PBE+SOC predicts that TlAuBi2 (P4/mmm) has a calculated bandgap of 0.00 eV.
PET-MAD-S 1.6+D3(BJ) (machine-learned potential) predicts that Cd2SSe (P-4m2, No. 115) has a volume per atom of 26.6 Å³ per atom.
DFT-HSE06 predicts that a two-dimensional structure of CuSbBr4 has a calculated bandgap of 1.92 eV.
HSE06@PBE gives a two-dimensional structure of Si2AsP (+1% biaxial strain in its plane) a calculated lowest direct band-gap energy E_dir of 2.505 eV.
rev-vdW-DF2 predicts that B2 ScPt has an elastic stiffness constant C44 of 58.49 GPa, an isotropic Poisson ratio (VRH) of 0.360, a polycrystalline longitudinal sound velocity of 4.264 km s⁻¹, a polycrystalline transverse sound velocity of 1.993 km s⁻¹ and a Debye characteristic temperature from elastic data of 256.4 K. Experiment gives it a Debye temperature of 227 K (CsCl type, calorimetric, extrapolated to 0 K).
DFT-PBE gives In3GaAs4 (R3m, No. 160) a volume per atom of 28.2 Å³ per atom.
DFT-HSE06 gives K2Zn3N2Te (P6/mmm, No. 191) (at 1.5 GPa) a calculated lowest direct band-gap energy E_dir of 1.901 eV.
DFT-PBE gives AlCrO3 (R3c, No. 161) a largest local spin magnetic moment μ_spin of 2.433 μ_B.
DFT-PBEsol predicts that SnZnSe2 (R-3m, No. 166) has a density of 6.421 g/cm3, a nearest-neighbor distance averaged over all atoms of 2.747 Å, a lattice constant a of 3.965 Å, a c lattice constant of 19.50 Å and a ⟨d⟩ from the Sn site to its 6 NNs of 2.945 Å.
DFT-HSE06 gives thallium niobate (Pbcm, No. 57) a calculated bandgap of 4.16 eV.
DFT-PBEsol predicts that hafnium disilicide (P6/mmm, No. 191) has a heat of formation of -0.25 eV/atom.
r2SCAN+rVV10 predicts that Ga3BAs4 (R3m, No. 160) has a calculated lowest direct band-gap energy E_dir of 0.184 eV.
SevenNet-0 (machine-learned potential) gives cubic tungsten carbide an elastic stiffness constant C11 of 381.9 GPa, an elastic stiffness constant C12 of 326.3 GPa and an elastic stiffness constant C44 of -42.63 GPa.
DFT-PBE predicts that beta-copper(II) pyrophosphate (at 3 GPa) has a net magnetization of 0.00 μ_B/atom.
MACE-MPA-0 (machine-learned potential) gives NiAg9 (P-6m2) a Voigt–Reuss–Hill shear modulus of 29.50 GPa, an aggregate Young's modulus Y (VRH) of 79.31 GPa, an elastic stiffness constant C11 of 131.0 GPa, an elastic stiffness constant C12 of 74.65 GPa, an elastic stiffness constant C13 of 51.57 GPa and an elastic stiffness constant C33 of 146.7 GPa.
MACE-MPA-0 (machine-learned potential) predicts that VMoN2 (R-3m, No. 166) has a volume per atom of 9.4 Å³ per atom.